Formula & Symmetry & System & Method & Result \\
\hline
Si2GeSn & R3m & -1.2% biaxial strain in the (0001) plane & PBEsol & electronic density of states near the Fermi level (within about 0.2 eV) 0.098 states/eV per atom; elastic strain energy 3.456 meV atom⁻¹; direction-averaged in-plane stress σ$_{ip}$ (positive for tension) -1.849 GPa \\
AgIn & P4/mmm & - & PW91 & electronic density of states near the Fermi level (within about 0.2 eV) 0.348 states/eV per atom; mean Fermi speed 12.45 10⁵ m/s \\
Pd$_2$GeSi & Pmn2$_1$ & ε$_{biax}$ = -3% in the (010) plane & PBE & electronic density of states near the Fermi level (within about 0.2 eV) 0.225 states/eV per atom \\
PtNi$_3$Ge$_4$ & Pm & ε$_{biax}$ = +1% in the (100) plane & r2SCAN & electronic density of states near the Fermi level (within about 0.2 eV) 0.351 states/eV per atom \\